Calculations on C-site Er in 4H-CSi (space group P6_3mc) (4H polytype, C k site, charge state +2, 1 unpaired electron, Er relaxed off-site, free-carrier scattering neglected, defect concentration 1×10²⁰ cm⁻³) with PBEsol (partly with r²SCAN force constants) + T-matrix and Boltzmann transport (remark: the same calculation in r2SCAN missed its lab check on dopants that give free carriers; the defect's scattering is probably a little low; leaves out scattering by the defect's spin or reorientation; from a small supercell, whose images affect the defect strongly) yield an average phonon-defect scattering rate at 2 THz due to force-constant changes only of 0.82 ns⁻¹, an average phonon-defect scattering rate at 3 THz due to force-constant changes only of 6.1 ns⁻¹, an average phonon-defect scattering rate at 4 THz due to force-constant changes only of 120 ns⁻¹, an average phonon-defect scattering rate at 6 THz due to force-constant changes only of 120 ns⁻¹, an average phonon-defect scattering rate at 8 THz due to force-constant changes only of 220 ns⁻¹ and an average phonon-defect scattering rate at 12 THz due to force-constant changes only of 240 ns⁻¹.